First-principles data

When F on Se's site in MgZnSe2 (Cm) (site 2a at 0.68 0 0.55) is calculated with HSE06, the transition level above valence band (+1/-1) is 2.48 eV and the transition level below conduction band (+1/-1) is 0.51 eV.
When a Mg-vacancy complex (VC–MgC) in carbon (C) (Fd-3m, no. 227) is calculated with HSE06 (remark: Mg_C–v_C(-3) may not be converged), the transition level above valence band (-2/-3) is 4.25 eV and the transition level below conduction band (-2/-3) is 1.06 eV.